compound & space group & case & functional & remark & result \\
\hline
cubic boron arsenide & #216 & silicon-arsenic pair (SiB–AsB), in its lowest form at each charge & HSE06 & not checked against measurements & formation energy relative to the unstrained crystal at -1.5% hydrostatic volume strain, charge -1, Fermi energy at the valence band edge 414 meV; formation energy relative to the unstrained crystal at +1.5% hydrostatic volume strain, charge -1, Fermi energy at the valence band edge -406 meV; strain-induced change in formation energy of the defect in charge state -1 with the Fermi level at the valence band maximum, most favourable orientation, (001) biaxial strain of -2% 530 meV; strain-induced change in formation energy of the defect in charge state -1 with the Fermi level at the valence band maximum, most favourable orientation, (001) biaxial strain of +2% -1157 meV; change in defect formation energy at -1% strain under uniaxial stress along [110] for charge state -1, most favorable orientation, Fermi level at the VBM 77 meV; change in defect formation energy at +1% strain under uniaxial stress along [110] for charge state -1, most favorable orientation, Fermi level at the VBM -288 meV \\
4H-silicon carbide & - & fluorine-gallium pair (F$_{i}$–Ga$_{Si}$), in its lowest form at each charge & HSE06 & the pair may not be bound; not checked against measurements & formation energy relative to the unstrained crystal at -1.5% hydrostatic volume strain, charge -2, Fermi energy at the valence band edge 297 meV; formation energy relative to the unstrained crystal at +1.5% hydrostatic volume strain, charge -2, Fermi energy at the valence band edge -291 meV; ΔE$_{form}$ (-2% biaxial strain, (001) plane, q = -2, E$_F$ at VBM) 557 meV; ΔE$_{form}$ (+2% biaxial strain, (001) plane, q = -2, E$_F$ at VBM) -885 meV; change in defect formation energy at -1% strain under uniaxial stress along [100] for charge state -2, most favorable orientation, Fermi level at the VBM -1 meV; change in defect formation energy at +1% strain under uniaxial stress along [100] for charge state -2, most favorable orientation, Fermi level at the VBM -223 meV \\